Q: What does DFT-PBE give for the As_Te defect (site 5 of 5) in ordered Cd₀.₈Zn₀.₂Te (space group Cm) (1 out of 15) (remark: doubtful: it includes the strain energy of another functional's geometry)?
A: The energy of substitution is 1.3 eV.

Task: estimate the SevenNet-l3i5 (machine-learned potential) result for the Sb_Si defect in cubic silicon diphosphide (1 out of 8).
Answer: energy of substitution 1.2 eV

Task: estimate the DFT-r2SCAN result for Zr-site vanadium in ordered Hf₀.₇₅Zr₀.₂₅C (space group Pmmm) (1 out of 4).
Answer: energy of substitution 1.9 eV

Task: estimate the DFT-PBEsol result for the Cu_Li defect in Pd₇Li (space group Fm-3m) (1 out of 4) (remark: doubtful).
Answer: energy of substitution 1.1 eV